[r2SCAN] LaInF6 (Fm-3m), -1% (001) biaxial strain: volume = 21 Å³/atom